surface-bound CO on the (111) facet of nickel, 0.85 nm² cell
functional: rev-vdW-DF2
remark: not checked against measurements; lies above a mixture of thinner and denser layers in rev-vdW-DF2
mean adsorption energy per adsorbate (negative if bound) (10.6 per nm²): -1.85 eV

bare a-InGaZnO4, surface Zn atom (bonded to 3 O, and to O of the adsorbate; 1.6 Å below the adsorbate-free surface's top heavy atom) beside intact adsorbed iPrOH, coverage 0.86 per nm²
functional: PBEsol ΔSCF on r2SCAN+rVV10 geometries
remark: its lab check passed, but had no case like this; one small patch, and a learned potential made the glass
core-level Zn 2p3/2 binding-energy shift (relative to the substrate's own line): 0.31 eV

cleavage of iodine from surface-bound MoOI4, with MoOI3 and I both staying adsorbed, on tetragonal MoSi2(112) terminated by silicon
functional: harmonic transition-state theory on RPBE//rev-vdW-DF2
remark: the surface itself rearranges
log10 of the forward rate constant in s⁻¹ (200 °C): 9.5
log10 of the forward rate constant in s⁻¹ (300 °C): 10.0
log10 of the forward rate constant in s⁻¹ (400 °C): 10.3

neutral complex [Ta(H2P2O7)(OH)3(H2O)] in water, octahedral, singlet, ligand bound by 2 phosphoryl O, protonated at phosphoryl O ×2; ligand, in any protonation state: pyrophosphate
functional: B3LYP-D4/C-PCM with 12 explicit outer waters
mean bond length from Ta to the ligand's phosphoryl O: 2.092 Å
mean bond length from Ta to hydroxide: 1.896 Å
mean bond length from Ta to water: 2.241 Å
number of hydrogen bonds donated to the outer waters: 5
number of hydrogen bonds accepted from the outer waters: 5

amorphous In-Ga oxide (In:Ga = 2:1), O atom (bonded to 2 In and 1 Ga; 3.67 Å from the defect) at an O vacancy (charge +2; the missing O was bonded to 1 In and 2 Ga; nearest metals Ga at 2.1 Å, In at 2.4 Å, Ga at 2.6 Å, In at 3.3 Å and In at 3.3 Å)
functional: DFT (r2SCAN)
remark: not checked against measurements; a learned potential made the glass; without the cell's charged background, about 0.2 eV higher per unit of positive charge; with the core hole its sign may differ
initial-state O 1s binding-energy shift (relative to its element's mean in the defect-free film): -0.15 eV
initial-state O 1s binding-energy shift (relative to the same atom without the defect): -0.22 eV

an antiparallel bilayer of ZrSe2 on GaSe in AbbA CbA stacking, sites lettered from the bottom, anions in capitals, strained to a common lattice
functional: rev-vdW-DF2
remark: not checked against measurements
theoretical band gap: 0.43 eV

the reaction Rh(C2H5)F* → RhF* + C2H5* on Al/Rh-terminated RhAl(110)
functional: harmonic transition-state theory on RPBE//rev-vdW-DF2
remark: further bonds break past the saddle
log10 of the forward rate constant in s⁻¹ (200 °C): 3.6
log10 of the forward rate constant in s⁻¹ (300 °C): 5.2
log10 of the forward rate constant in s⁻¹ (400 °C): 6.4
log10 of the backward rate constant in s⁻¹ (300 °C, per site at unit coverages): 9.8

adsorbed CH3CCCCH3 on Co/Si-terminated CoSi2(110)
functional: rev-vdW-DF2
remark: this method missed its lab check
formation energy (against CH4(g) and H2(g)): 4.87 eV

antipolar orthorhombic Pbca HfO2 with cation fractions of 3.12% lutetium and 3.12% tantalum, stress-free, one quasi-random Hf30LuTaO64 cell
functional: DFT-PBEsol
remark: not checked against measurements
shortest edge of the pseudocubic cell: 4.993 Å
middle edge of the pseudocubic cell: 5.048 Å
longest edge of the pseudocubic cell: 5.219 Å

CH2C(CH2)CH2O(a) → CH2C(CH2)CHO(a) + H(a) on the Ru(10-11) facet
functional: r2SCAN+rVV10//rev-vdW-DF2
remark: not checked against measurements
reaction energy (each species adsorbed separately): -0.63 eV

the gas-phase reaction WF5(OiPr) → WF5 + OiPr
functional: PBE0-D3(BJ)
W-O distance to the leaving ligand in the reactant: 1.802 Å
total Wiberg-Mayer bond order to the leaving ligand: 1.16
relaxed force constant of the bond that breaks: 494 N/m
Bader charge on the leaving ligand in the reactant: -0.36 e
electronic dissociation energy to unrelaxed fragments: 511 kJ/mol

scandium monosilicide (Cmcm, orthorhombic), Sc–vacancy pair on the Si sublattice
functional: RPBE
remark: the same calculation in r2SCAN missed its lab check on diffusion in compounds
migration barrier counted from the lowest metastable state on its path (along c): 0.75 eV

first transition state in the aqueous cleavage of the Si-O bond of Si(OSiH3)2(CH3)-OSiH3 (a cluster model of a low-k organosilicate) by H2O2 (keeping its O-O bond), 3 further explicit waters, etchant at 1 mol/L, associative path; at this point: Si-O forms and 2 H transfers
functional: B3LYP-D4/C-PCM
Si-O distance (bond to the leaving group): 1.696 Å
magnitude of the imaginary frequency: 515 cm-1
Si-O distance (forming bond): 1.882 Å
angle between the forming bond and the bond to the leaving group: 91 degrees

one Ru atom on defective free-standing monolayer 1H-MoS2 (a single V_S in the upper face) under 6% biaxial tension, where it lands from below
functional: r2SCAN+rVV10
Bader charge of Ru: 0.11 e
Hirshfeld moment of Ru: 0.09 μB
net spin moment: 0 μB
shortest Ru-S distance: 2.28 Å
shortest Ru-Mo distance: 2.43 Å

the aqueous oxidation of the Si-H bond of Si(OSiH3)3-H (a cluster model of silicon's native oxide) by HOCl, 3 further explicit waters, etchant at 1 mol/L, multistep oxidation
functional: ωB97M-V/SMD//B3LYP-D4
remark: this method missed its lab check
gas-phase electronic part of the Gibbs energy barrier at 25 °C: 107.6 kJ/mol
continuum solvation part of the Gibbs energy barrier at 25 °C: -46.7 kJ/mol
zero-point part of the Gibbs energy barrier at 25 °C: 1.9 kJ/mol
thermal enthalpy part of the Gibbs energy barrier at 25 °C: -3.1 kJ/mol
entropic (-TΔS) part of the Gibbs energy barrier at 25 °C: 64.1 kJ/mol

hydroxylated monoclinic HfO2(-111), with 2.3 terminal OH and 2.3 bridging OH per nm², Cl atom (bonded to Ta, and to Hf of the surface; Cl-Ta 2.48 Å, Cl-surface Hf 2.62 Å) of intact adsorbed TaCl5, coverage 0.76 per nm²
functional: r2SCAN ΔSCF on r2SCAN+rVV10 geometries
remark: not checked against measurements; a bond of the surface opens
core-level Cl 2p3/2 binding-energy shift (relative to Cl bonded to Ta in gaseous TaCl5, 2.27 Å from its heavy neighbour): -2.02 eV
initial-state part of the Cl 2p3/2 shift (relative to Cl bonded to Ta in gaseous TaCl5, 2.27 Å from its heavy neighbour): -0.91 eV
final-state (screening) part of the Cl 2p3/2 shift (relative to Cl bonded to Ta in gaseous TaCl5, 2.27 Å from its heavy neighbour): -1.11 eV